First-principles data

Task: estimate the r2SCAN with a full core hole result for the mean spectrum of 8 random O atoms in a-InGaZnO4 at a low density of 5.53 g/cm³ (no defects, quench #3, broadening = 1 eV, energy calibrated to expt. ZnO peak) (remark: such values missed their lab check; a learned potential made the glass).
Answer: leading-edge position of the O K-edge XAS at σ_abs = 0.25 Mb 532.03 eV, O K-edge XAS centroid (528–548 eV) 538.52 eV, X-ray absorption peak energy Ep (O K edge, 1st of 2 peaks) 534.7 eV and O K-edge photoabsorption peak location (no. 2 of 2) 538.7 eV